Simulation summary

r2SCAN run on VBO4 in C2221 finished: volumetric mass density = 2.55 g/cc, decomposition energy ΔE_d (compound minus competing phases) = 20 meV per atom, cohesive energy = 6.16 eV/atom
r2SCAN run on LuYCo4 in Immm, #71 finished: bulk modulus K = 110 GPa
r2SCAN run on ReFeB in Pnma, #62 finished: elastic shear modulus = 136 GPa, E-modulus = 354 GPa
r2SCAN run on HgIn2SnP4 in I-42m, (103) surface finished: ionisation energy = 5.08 eV